Computed values

Calculations on cubic YPtPdIn (F-43m, cubic) with GGA-PBEsol yield a volume of 18.8 Å³ per atom.
With PET-OMAD-S (machine-learned potential), we obtain for In5N2PAs2 (R3m) (+2.4% biaxial strain in the (0001) plane, other dimensions held) a lowest optical phonon at the zone centre (negative if imaginary) of 34.08 cm⁻¹.
Calculations on LiAu5Al (P4/mmm) with PET-OMat-S (machine-learned potential) yield an energy of formation of -0.37 eV per atom.
Calculations on trigonal SrMoF6 (P312, trigonal) (biaxial ε_∥ = -0.8%, (11-20) plane) with r²SCAN (remark: without LO-TO splitting) yield a top optical phonon of 616 cm⁻¹.
With GGA-PBEsol, we obtain for MoNi2Cu (P4/mmm) a density of 9.746 g/cm³, a mean distance to the nearest neighbour of 2.507 Å, a lattice constant a of 2.600 Å, a lattice constant c of 6.977 Å and a mean distance from the Ni site to its 12 nearest neighbours of 2.557 Å.
With PBEsol+DMFT, we obtain for Pd2PtAu (P4/mmm) a largest lasting moment of a d shell in the paramagnet of 0.085 μB, a largest instantaneous moment of a d shell of 0.719 μB and a mass enhancement of the quasiparticles of 1.081.
Calculations on cubic NbMn4Al (F-43m, cubic) with MACE-MPA-0 (machine-learned potential) yield an energy of formation of -0.27 eV per atom.
Calculations on rhombohedral TlGeI3 (R-3, rhombohedral) with HISS yield a theoretical smallest direct gap of 3.616 eV, a hole mass (harmonic mean over directions) of 0.669 m_e, an elastic constant C11 of 7.18 GPa, an elastic constant C12 of 5.91 GPa, an elastic constant C13 of 5.07 GPa and an elastic constant C33 of 9.48 GPa.
With AK13, we obtain for rhombohedral ordered Mg0.4Zn0.6S0.8Se0.2 (R3m, rhombohedral) a theoretical band gap of 3.40 eV.
Calculations on ScInN2 (P3m1) (-4.5% uniaxial strain along [1-100], other dimensions held) with MS-B86bl yield an energy relative to the unstrained cell of 21.92 meV/atom and a uniaxial stress, positive in tension of -9.914 GPa.
With mBEEF, we obtain for monoclinic Li2HgSiS3Te (Cm, monoclinic) a volume of 22.9 Å³ per atom.
Calculations on orthorhombic InAlPBi (P222_1, orthorhombic) (keeping the InAlPSb lattice) with mBEEF yield a theoretical smallest direct gap of 0.148 eV.
With BLYP+D3(BJ), we obtain for rhombohedral BiAsSe3 (R3m, rhombohedral) (under 3 GPa) (remark: without LO-TO splitting) a top optical phonon of 225 cm⁻¹.
With r²SCAN, we obtain for monoclinic GaIn4BAs6 (Cm, monoclinic) a highest zone-centre vibration of the computed cell of 571.7 cm⁻¹.
With HSE, we obtain for MgHfN2 (R-3m) a theoretical band gap of 2.22 eV.
Calculations on CaSn4 (I4/mmm) with r²SCAN yield a resistivity times mean free path, ρλ (along c) of 11.03 10⁻¹⁶ Ω m².
Calculations on trigonal CaSiSeO6 (P312, trigonal) (keeping the CaGeSeO6 lattice) with HISS+SOC yield a lowest optical phonon at the zone centre (negative if imaginary) of 181.7 cm⁻¹.
With GGA-PBEsol, we obtain for orthorhombic BeB2C2 (Pnnm, orthorhombic) a lowest optical phonon at the zone centre (negative if imaginary) of -193.9 cm⁻¹.
Calculations on tetragonal ZrRh2Ni (P4/mmm, tetragonal) with HSE yield a bulk modulus of 218 GPa.
Calculations on monoclinic Na4AuIBrCl (P2/m, monoclinic) with GGA-PBEsol (remark: doubtful) yield a hole mass (harmonic mean over directions) of 0.722 m_e.
Calculations on trigonal Ta5Cr (P-3m1, trigonal) with HSE03 yield a volume of 17.1 Å³ per atom.
With RPA@r²SCAN, we obtain for tetragonal In2TeN (P4/mmm, tetragonal) (remark: doubtful: the cell and its end members may not have kept one structure) an energy of mixing from InTe and InN in the Fm-3m structure of 828.2 meV/atom.
With r²SCAN, we obtain for rhombohedral Sc4Au3In (R-3m, rhombohedral) (under 3 GPa) a volume of 19.5 Å³ per atom.
Calculations on rhombohedral SrPbTe2 (R-3m, rhombohedral) with WC yield a theoretical smallest direct gap of 1.450 eV.